formula, space group, method, result
CaMoF₅, #15, r²SCAN+U, 44 component of the elastic stiffness tensor in Voigt notation 26.1 GPa; 55 component of the elastic stiffness tensor in Voigt notation 56.4 GPa; 66 component of the elastic stiffness tensor in Voigt notation 10.8 GPa; 15 component of the elastic stiffness tensor in Voigt notation 61.4 GPa; 25 component of the elastic stiffness tensor in Voigt notation -20.6 GPa; 35 component of the elastic stiffness tensor in Voigt notation -20.7 GPa
D0c Pt₃Al, -, r²SCAN, 11 component of the elastic stiffness tensor in Voigt notation 369 GPa; 12 component of the elastic stiffness tensor in Voigt notation 148 GPa; 13 component of the elastic stiffness tensor in Voigt notation 201 GPa; 33 component of the elastic stiffness tensor in Voigt notation 325 GPa; 44 component of the elastic stiffness tensor in Voigt notation 96.9 GPa; 66 component of the elastic stiffness tensor in Voigt notation 39.1 GPa
YCoGe₂, #63, r²SCAN, 44 component of the elastic stiffness tensor in Voigt notation 55.7 GPa; 55 component of the elastic stiffness tensor in Voigt notation 37.4 GPa; 66 component of the elastic stiffness tensor in Voigt notation 32.8 GPa
CuSi3P4, Fmm2, r²SCAN, 11 component of the elastic stiffness tensor in Voigt notation 170 GPa; 12 component of the elastic stiffness tensor in Voigt notation 57.3 GPa; 13 component of the elastic stiffness tensor in Voigt notation 70.0 GPa; 22 component of the elastic stiffness tensor in Voigt notation 151 GPa; 23 component of the elastic stiffness tensor in Voigt notation 93.3 GPa; 33 component of the elastic stiffness tensor in Voigt notation 132 GPa
MgIrSn, Pnma, r²SCAN, 44 component of the elastic stiffness tensor in Voigt notation 40.2 GPa; 55 component of the elastic stiffness tensor in Voigt notation 61.0 GPa; 66 component of the elastic stiffness tensor in Voigt notation 38.7 GPa
Sr₂Cu₄GeSb₃, #115, r²SCAN, 11 component of the elastic stiffness tensor in Voigt notation 107 GPa; 12 component of the elastic stiffness tensor in Voigt notation 47.6 GPa; 13 component of the elastic stiffness tensor in Voigt notation 54.2 GPa; 33 component of the elastic stiffness tensor in Voigt notation 106 GPa; 66 component of the elastic stiffness tensor in Voigt notation 37.2 GPa
Nb₂IrS₆, #12, r²SCAN+rVV10, 11 component of the elastic stiffness tensor in Voigt notation 44.1 GPa; 12 component of the elastic stiffness tensor in Voigt notation 15.3 GPa; 13 component of the elastic stiffness tensor in Voigt notation 15.4 GPa; 22 component of the elastic stiffness tensor in Voigt notation 177 GPa; 23 component of the elastic stiffness tensor in Voigt notation 38.5 GPa; 33 component of the elastic stiffness tensor in Voigt notation 143 GPa
AgZrTeO₆, #15, r²SCAN, 46 component of the elastic stiffness tensor in Voigt notation 1.2 GPa
AgMnF₆, #2, r²SCAN+U, 11 component of the elastic stiffness tensor in Voigt notation 70.7 GPa; 12 component of the elastic stiffness tensor in Voigt notation 9.4 GPa; 13 component of the elastic stiffness tensor in Voigt notation 32.4 GPa; 22 component of the elastic stiffness tensor in Voigt notation 48.8 GPa; 23 component of the elastic stiffness tensor in Voigt notation 25.9 GPa; 33 component of the elastic stiffness tensor in Voigt notation 74.1 GPa
BaGaSi, #187, r²SCAN, 11 component of the elastic stiffness tensor in Voigt notation 124 GPa; 12 component of the elastic stiffness tensor in Voigt notation 26.5 GPa; 13 component of the elastic stiffness tensor in Voigt notation 24.0 GPa; 33 component of the elastic stiffness tensor in Voigt notation 93.0 GPa; 44 component of the elastic stiffness tensor in Voigt notation 40.6 GPa
FeNi4Ir, Cmmm, r²SCAN, 44 component of the elastic stiffness tensor in Voigt notation 148 GPa; 55 component of the elastic stiffness tensor in Voigt notation 161 GPa; 66 component of the elastic stiffness tensor in Voigt notation 145 GPa
RhIrZn₂, #8, r²SCAN, 46 component of the elastic stiffness tensor in Voigt notation 6.2 GPa